Computed values

Ga8 Pt3 Y3 (C2/m) by DFT-r2SCAN -> colour CIELAB (L*) 80, colour CIELAB (a*) 0.00, colour CIELAB (b*) 3, colour CIELAB (C*) 3
Cu1 La2 Pt3 Sb4 (P4̄m2) by DFT-r2SCAN -> colour CIELAB (L*) 77, colour CIELAB (a*) -3, colour CIELAB (b*) 1, colour CIELAB (C*) 3
Ca4 Pt1 (Cmce) by r2SCAN+rVV10 -> colour CIELAB (L*) 85, colour CIELAB (a*) 0.00, colour CIELAB (b*) 6, colour CIELAB (C*) 6
Pd2 Sb1 Te3 (P3̄m1) by DFT-r2SCAN -> colour CIELAB (L*) 87, colour CIELAB (a*) 1, colour CIELAB (b*) -1, colour CIELAB (C*) 1
C1 Mg2 Zr2 (R3̄m) by DFT-r2SCAN -> colour CIELAB (L*) 86, colour CIELAB (a*) 3, colour CIELAB (b*) 10, colour CIELAB (C*) 10
arsenic(III) selenide (As₂Se₃) (P3̄1c) by r2SCAN+rVV10 -> colour CIELAB (L*) 81, colour CIELAB (a*) -1, colour CIELAB (b*) 0.00, colour CIELAB (C*) 1
Cu5 Mg1 (Cmmm) by DFT-r2SCAN -> colour CIELAB (L*) 87, colour CIELAB (a*) 4, colour CIELAB (b*) 17, colour CIELAB (C*) 18
Cu1 Pd1 Sc1 Y1 (F4̄3m) by DFT-r2SCAN -> colour CIELAB (L*) 76, colour CIELAB (a*) -1, colour CIELAB (b*) 26, colour CIELAB (C*) 26
Al3 Pd2 Zn1 (P4/mmm) by DFT-r2SCAN -> colour CIELAB (L*) 85, colour CIELAB (a*) -1, colour CIELAB (b*) -1, colour CIELAB (C*) 1
Zr4Ru3Pd (Pmmm) by DFT-r2SCAN -> colour CIELAB (L*) 75, colour CIELAB (a*) 3, colour CIELAB (b*) 3, colour CIELAB (C*) 4
As1 Pd2 Sr1 (Pnma) by DFT-r2SCAN -> colour CIELAB (L*) 71, colour CIELAB (a*) 2, colour CIELAB (b*) -3, colour CIELAB (C*) 3
Co1 Cu1 N1 Ni2 (P4/mmm) by DFT-r2SCAN -> colour CIELAB (L*) 71, colour CIELAB (a*) 2, colour CIELAB (b*) 11, colour CIELAB (C*) 12